Within transition-state theory on optB88-vdW//r2SCAN+rVV10, the reaction Mo(CO)6 → Mo(CO)6* (between the inhibitors) at a full inhibitor layer of C6H6 (bound by C6H6 → C6H5* + ½ H2; 2.6 per nm²) on clean Mo(110) (at a gas pressure of 10 Pa, in a 1.54 nm² simulation cell) (remark: not checked against measurements; from a constrained structure, not a true saddle; the inhibitors move aside, over an unknown barrier; the top is only an upper limit; the top may be a constrained point on the way into the layer; with estimated vibrations) is found to have a log10 of the net rate per site in s⁻¹, ignoring competing reactions (150 °C) of -3.2, a log10 of the net rate per site in s⁻¹, ignoring competing reactions (250 °C) of -3.2 and a log10 of the net rate per site in s⁻¹, ignoring competing reactions (350 °C) of -3.2.
The reaction [C8H17O3P]H* + HfCp(NMe2)3 → [C8H17O3P]Hf(C5H5)(NMe2)2* + HNMe2 (HfCp(NMe2)3 = (cyclopentadienyl)tris(dimethylamido)hafnium) at a full inhibitor layer of octylphosphonic acid (bound by OctPO3H2 + NH2* → PC8H18O3* + NH3; 4.3 per nm²), less one molecule per cell, on a-Si3N4 surface bearing 4.3 NH2 groups and 4.3 NH groups per nm² (at a gas pressure of 10 Pa, in a 1.16 nm² simulation cell) was studied in transition-state theory on HSE06-D3(BJ)//r2SCAN+rVV10 (remark: not checked against measurements; its edge-sharing tetrahedra may be unusually reactive; one patch of a glass that a learned potential made; the reference layer relaxed to a lower form; the slab has a lower form; with estimated vibrations), where its log10 of the net rate per site in s⁻¹, ignoring competing reactions (150 °C) equals -21.5, its log10 of the net rate per site in s⁻¹, ignoring competing reactions (250 °C) equals -18.6 and its log10 of the net rate per site in s⁻¹, ignoring competing reactions (350 °C) equals -16.6.
The reaction O-[C3H9Si]* + MoO2Cl2 → O-MoOCl2(O[C3H9Si])* at a full inhibitor layer of (dimethylamino)trimethylsilane (bound by SiMe3(NMe2) + H* → SiC3H9* + C2H7N; 3.1 per nm²), less one molecule per cell, on hydroxylated monoclinic HfO2(-111), with 2.3 terminal OH and 2.3 bridging OH per nm² (1.31 nm² cell, gas at 10 Pa) was studied in transition-state theory on ωB97M-V//r2SCAN+rVV10 (remark: not checked against measurements; a higher saddle may lie on the way; the product can fall back, so it assumes a further step that takes 1 s; the reference layer relaxed to a lower form; with estimated vibrations), where its log10 of the net rate per site in s⁻¹, ignoring competing reactions (250 °C) equals -1.9, its log10 of the net rate per site in s⁻¹, ignoring competing reactions (400 °C) equals -1.5 and its log10 of the net rate per site in s⁻¹, ignoring competing reactions (550 °C) equals -2.4.
Within transition-state theory on HSE06-D3(BJ)//r2SCAN+rVV10, the reaction Ru(EtCp)* + H2 → RuH* + EtCpH on AlN(0001), with NH2 on three in four of the top Al atoms and NH3 on the rest, carrying the product of N-H* + Ru(EtCp)(dmpd) → N-Ru(EtCp)* + Hdmpd (at a gas pressure of 10 Pa, in a 1.00 nm² simulation cell) (remark: not checked against measurements; a lower path may exist; a structure isn't fully relaxed; the polar slab has an unscreened field; the precursor's own reaction is doubtful; the product can fall back, so it assumes a further step that takes 1 s; the saddle covers only part of the step; the saddle may be that of another motion) is found to have a log10 of the net rate per site in s⁻¹, ignoring competing reactions (150 °C) of -22.5, a log10 of the net rate per site in s⁻¹, ignoring competing reactions (250 °C) of -19.6, a log10 of the net rate per site in s⁻¹, ignoring competing reactions (350 °C) of -15.3 and a log10 of the net rate per site in s⁻¹, ignoring competing reactions (450 °C) of -12.2.
Within transition-state theory on optB88-vdW//r2SCAN+rVV10, the reaction C8H10N* + H2 → PhNMe2 + H* at a full inhibitor layer of N,N-dimethylaniline (bound by PhNMe2 → C8H10N* + ½ H2; 2.2 per nm²) on bare (100) face of TiN (at a gas pressure of 10 Pa, in a 1.78 nm² simulation cell) (remark: r2SCAN+rVV10 missed its lab check on layers' densities and losses) is found to have a log10 of the net rate per site in s⁻¹, ignoring competing reactions (150 °C) of -8.4, a log10 of the net rate per site in s⁻¹, ignoring competing reactions (250 °C) of -5.2, a log10 of the net rate per site in s⁻¹, ignoring competing reactions (350 °C) of -3.5 and a log10 of the net rate per site in s⁻¹, ignoring competing reactions (450 °C) of -2.7.
Within transition-state theory on r2SCAN+rVV10, the reaction SiH(NMe2)3 → Si(NMe2)3* + H* (SiH(NMe2)3 = tris(dimethylamino)silane) at a full inhibitor layer of aniline (bound by aniline → C6H6N* + ½ H2; 2.7 per nm²), less one molecule per cell, on clean W(110) (at a gas pressure of 10 Pa, in a 1.48 nm² simulation cell) (remark: not checked against measurements; assumes that the H is carried off; with estimated vibrations) is found to have a log10 of the net rate per site in s⁻¹, ignoring competing reactions (150 °C) of 3.3, a log10 of the net rate per site in s⁻¹, ignoring competing reactions (250 °C) of 1.9 and a log10 of the net rate per site in s⁻¹, ignoring competing reactions (350 °C) of 1.0.
The reaction [C5H14NSi]* + HfCl4 → Cl* + [C5H14NSi]HfCl3* at a full inhibitor layer of (dimethylamino)trimethylsilane (bound by SiMe3(NMe2) → SiC5H14N* + ½ H2; 1.9 per nm²) on bare cubic-phase TaN(100) with a distortion (at a gas pressure of 10 Pa, in a 1.54 nm² simulation cell) was studied in transition-state theory on r2SCAN+rVV10 (remark: not checked against measurements; an upper limit; from a constrained structure, not a true saddle; its electronic state is in doubt; other bonds change too; the final products' energy is unknown; the ideal slab's distortion is peculiar to this cell; the true top may be higher; with estimated vibrations), where its log10 of the net rate per site in s⁻¹, ignoring competing reactions (150 °C) equals -39.3, its log10 of the net rate per site in s⁻¹, ignoring competing reactions (250 °C) equals -29.3 and its log10 of the net rate per site in s⁻¹, ignoring competing reactions (350 °C) equals -22.5.
Within transition-state theory on rev-vdW-DF2//r2SCAN+rVV10, the reaction O-H* + Co(iPr-amd)2 → O-Co(iPr-amd)* + HiPr-amd (Co(iPr-amd)2 = bis(N,N'-diisopropylacetamidinato)cobalt) at a full inhibitor layer of (dimethylamino)trimethylsilane (bound by SiMe3(NMe2) + H* → SiC3H9* + C2H7N; 0.7 per nm²) on methylated amorphous SiO2 with 2.8 Si-CH3/nm² and 1.4 OH/nm² (model of SiOCH) (at a gas pressure of 10 Pa, in a 1.45 nm² simulation cell) (remark: not checked against measurements; from a constrained structure, not a true saddle; its electronic state is in doubt; one patch of a glass that a learned potential made; the slab may have a lower form; with estimated vibrations) is found to have a log10 of the net rate per site in s⁻¹, ignoring competing reactions (150 °C) of -2.9, a log10 of the net rate per site in s⁻¹, ignoring competing reactions (250 °C) of -2.9 and a log10 of the net rate per site in s⁻¹, ignoring competing reactions (350 °C) of -3.1.
The reaction Mo(PhEt)2 → Mo(PhEt)* + PhEt* (Mo(PhEt)2 = bis(ethylbenzene)molybdenum) on bare Co(0001) (1.47 nm² cell, gas at 10 Pa) was studied in transition-state theory on r2SCAN+rVV10 (remark: this method missed its lab check on sticking probabilities; a structure isn't fully relaxed; crowded by its periodic images; from a constrained structure, not a true saddle; the adsorbed molecule has a nearly broken bond; with estimated vibrations), where its log10 of the net rate per site in s⁻¹, ignoring competing reactions (150 °C) equals 4.2, its log10 of the net rate per site in s⁻¹, ignoring competing reactions (250 °C) equals 4.1, its log10 of the net rate per site in s⁻¹, ignoring competing reactions (350 °C) equals 4.1 and its log10 of the net rate per site in s⁻¹, ignoring competing reactions (450 °C) equals 4.0.
The reaction HfCl4 → HfCl3* + Cl* at a full inhibitor layer of 1,3-diisopropylimidazol-2-ylidene (bound by IiPr → IiPr*; 1.3 per nm²) on clean Cu(111) (at a gas pressure of 10 Pa, in a 1.48 nm² simulation cell) was studied in transition-state theory on r2SCAN+rVV10 (remark: not checked against measurements; from a constrained structure, not a true saddle; the product can fall back, so it assumes a further step that takes 1 s; the top may be a constrained point on the way into the layer; with estimated vibrations), where its log10 of the net rate per site in s⁻¹, ignoring competing reactions (150 °C) equals 0.4, its log10 of the net rate per site in s⁻¹, ignoring competing reactions (250 °C) equals -2.0 and its log10 of the net rate per site in s⁻¹, ignoring competing reactions (350 °C) equals -3.6.
The reaction MoOF3* + H2 → MoHF3(OH)* on disordered RuO2 layer on Ru(0001), with 3.8 OH per nm² (a model of ruthenium's native oxide), carrying the product of O-H* + MoOF4 → O-MoOF3* + HF (at a gas pressure of 10 Pa, in a 1.57 nm² simulation cell) was studied in transition-state theory on r2SCAN+rVV10 (remark: not checked against measurements; one patch of a glass that a learned potential made; the product can fall back, so it assumes a further step that takes 1 s; with estimated vibrations), where its log10 of the net rate per site in s⁻¹, ignoring competing reactions (150 °C) equals -24.2, its log10 of the net rate per site in s⁻¹, ignoring competing reactions (250 °C) equals -21.8, its log10 of the net rate per site in s⁻¹, ignoring competing reactions (350 °C) equals -20.2 and its log10 of the net rate per site in s⁻¹, ignoring competing reactions (450 °C) equals -19.0.
The reaction HfCl4 → HfCl3* + Cl* on bare β-Mo2N(001) (at a gas pressure of 10 Pa, in a 1.44 nm² simulation cell) was studied in transition-state theory on rev-vdW-DF2//r2SCAN+rVV10 (remark: this method missed its lab check on sticking probabilities; its electronic state is in doubt; r2SCAN+rVV10's magnetism here may be an artefact; the product can fall back, so it assumes a further step that takes 1 s; the product is barely a minimum; the slab has a lower form), where its log10 of the net rate per site in s⁻¹, ignoring competing reactions (150 °C) equals -9.3, its log10 of the net rate per site in s⁻¹, ignoring competing reactions (250 °C) equals -7.3, its log10 of the net rate per site in s⁻¹, ignoring competing reactions (350 °C) equals -6.0 and its log10 of the net rate per site in s⁻¹, ignoring competing reactions (450 °C) equals -5.0.
The reaction [C4H10O3P]* + Mo(PhEt)2 → [C4H10O3P]Mo(PhEt)* + PhEt (Mo(PhEt)2 = bis(ethylbenzene)molybdenum) at a full inhibitor layer of butylphosphonic acid (bound by BuPO3H2 + OH* → PC4H10O3* + H2O; 5.4 per nm²), less one molecule per cell, on a-Al2O3 with an OH site density of 7.2 sites/nm² (at a gas pressure of 10 Pa, in a 1.11 nm² simulation cell) was studied in transition-state theory on rev-vdW-DF2//r2SCAN+rVV10 (remark: not checked against measurements; crowded by its periodic images; from a constrained structure, not a true saddle; one patch of a glass that a learned potential made; the products lie above the transition state; the reference layer relaxed to a lower form; the separated products may be too high; the slab has a lower form; with estimated vibrations), where its log10 of the net rate per site in s⁻¹, ignoring competing reactions (150 °C) equals -24.8.
Within transition-state theory on ωB97M-V//r2SCAN+rVV10, the reaction N-H* + Hf(MeCp)2Me(OMe) → N-Hf(MeCp)2Me* + MeOH (Hf(MeCp)2Me(OMe) = methoxo(methyl)bis(methylcyclopentadienyl)hafnium) on (2×1)-reconstructed Si(100) with each dimer capped by one NH2 and one H (NH2 groups all on the same side of the row) (at a gas pressure of 10 Pa, in a 1.18 nm² simulation cell) (remark: r2SCAN+rVV10 missed its lab check on sticking probabilities; a lower path may exist; crowded by its periodic images; with estimated vibrations) is found to have a log10 of the net rate per site in s⁻¹, ignoring competing reactions (150 °C) of -6.9, a log10 of the net rate per site in s⁻¹, ignoring competing reactions (250 °C) of -6.4, a log10 of the net rate per site in s⁻¹, ignoring competing reactions (350 °C) of -6.1 and a log10 of the net rate per site in s⁻¹, ignoring competing reactions (450 °C) of -5.8.
The reaction Ru(tmm)(CO)3 → C7H5O3Ru* + H* (by C-H scission; Ru(tmm)(CO)3 = tricarbonyl(trimethylenemethane)ruthenium) at a full inhibitor layer of butylphosphonic acid (bound by BuPO3H2 → PC4H10O3* + ½ H2; 5.7 per nm²), less one molecule per cell, on clean Ru(0001) (at a gas pressure of 10 Pa, in a 1.57 nm² simulation cell) was studied in transition-state theory on optB88-vdW//r2SCAN+rVV10 (remark: not checked against measurements; assumes that the H is carried off; the reference layer relaxed to a lower form; the top may be a constrained point on the way into the layer; with estimated vibrations), where its log10 of the net rate per site in s⁻¹, ignoring competing reactions (150 °C) equals -20.6.
Within transition-state theory on rev-vdW-DF2//r2SCAN+rVV10, the reaction Ru(tmm)(CO)3 → C7H5O3Ru* + H* (by C-H scission, and then H2O leaves to the gas; Ru(tmm)(CO)3 = tricarbonyl(trimethylenemethane)ruthenium) at a full inhibitor layer of ethanol (bound by EtOH + OH* → C2H5O* + H2O; 5.7 per nm²), less one molecule per cell, on model of the native oxide film on cobalt, wurtzite CoO(0001) with bridging OH at a surface density of 5.7 nm⁻² (at a gas pressure of 10 Pa, in a 1.40 nm² simulation cell) (remark: not checked against measurements; from a constrained structure, not a true saddle; other bonds change too; the inhibitors move aside, over an unknown barrier; this method nearly closes the oxide's gap; with estimated vibrations) is found to have a log10 of the net rate per site in s⁻¹, ignoring competing reactions (150 °C) of -23.6, a log10 of the net rate per site in s⁻¹, ignoring competing reactions (250 °C) of -18.7 and a log10 of the net rate per site in s⁻¹, ignoring competing reactions (350 °C) of -15.5.
Within transition-state theory on rev-vdW-DF2//r2SCAN+rVV10, the reaction C4H10O3P* + H2O → BuPO3H2 + OH* at a full inhibitor layer of butylphosphonic acid (bound by BuPO3H2 → PC4H10O3* + ½ H2; 4.8 per nm²) on bare Pt(111) (1.67 nm² cell, gas at 10 Pa) (remark: r2SCAN+rVV10 missed its lab check on layers' densities and losses; a higher saddle may lie on the way; other bonds change too) is found to have a log10 of the net rate per site in s⁻¹, ignoring competing reactions (150 °C) of -17.4, a log10 of the net rate per site in s⁻¹, ignoring competing reactions (250 °C) of -12.1, a log10 of the net rate per site in s⁻¹, ignoring competing reactions (350 °C) of -8.9 and a log10 of the net rate per site in s⁻¹, ignoring competing reactions (450 °C) of -7.3.
The reaction Ru(EtCp)2 → C14H17Ru* + H* (by C-H scission; Ru(EtCp)2 = bis(ethylcyclopentadienyl)ruthenium) at a full inhibitor layer of aniline (bound by aniline → C6H6N* + ½ H2; 4.3 per nm²), less one molecule per cell, on bare (110) face of NiAl (at a gas pressure of 10 Pa, in a 0.92 nm² simulation cell) was studied in transition-state theory on optB88-vdW//r2SCAN+rVV10 (remark: not checked against measurements; assumes that the H is carried off; crowded by its periodic images; with estimated vibrations), where its log10 of the net rate per site in s⁻¹, ignoring competing reactions (150 °C) equals -10.3, its log10 of the net rate per site in s⁻¹, ignoring competing reactions (250 °C) equals -8.4 and its log10 of the net rate per site in s⁻¹, ignoring competing reactions (350 °C) equals -7.1.
Within transition-state theory on HSE06-D3(BJ)//r2SCAN+rVV10, the reaction Ru(cymene)(chd) → Ru(cymene)* + chd (Ru(cymene)(chd) = (1,3-cyclohexadiene)(p-cymene)ruthenium) on a-MoO3 with 4.1 OH/nm² (Mo native oxide model) (at a gas pressure of 10 Pa, in a 1.46 nm² simulation cell) (remark: r2SCAN+rVV10 missed its lab check on sticking probabilities; a lower path may exist; an upper limit; from a constrained structure, not a true saddle; its electronic state is in doubt; one patch of a glass that a learned potential made; with estimated vibrations) is found to have a log10 of the net rate per site in s⁻¹, ignoring competing reactions (150 °C) of -10.5, a log10 of the net rate per site in s⁻¹, ignoring competing reactions (250 °C) of -6.2, a log10 of the net rate per site in s⁻¹, ignoring competing reactions (350 °C) of -4.7 and a log10 of the net rate per site in s⁻¹, ignoring competing reactions (450 °C) of -4.3.
Within transition-state theory on rev-vdW-DF2//r2SCAN+rVV10, the reaction O-[C6H11]* + MoO2Cl2 → O-MoOCl2(O[C6H11])* at a full inhibitor layer of 3-hexyne (bound by hexyne + H* → C6H11*; 2.7 per nm²), less one molecule per cell, on amorphous WO3, OH coverage 4.1 nm⁻² (native WOx model) (at a gas pressure of 10 Pa, in a 1.46 nm² simulation cell) (remark: not checked against measurements; one patch of a glass that a learned potential made; the product can fall back, so it assumes a further step that takes 1 s; with estimated vibrations) is found to have a log10 of the net rate per site in s⁻¹, ignoring competing reactions (250 °C) of -16.5, a log10 of the net rate per site in s⁻¹, ignoring competing reactions (400 °C) of -13.2 and a log10 of the net rate per site in s⁻¹, ignoring competing reactions (550 °C) of -12.9.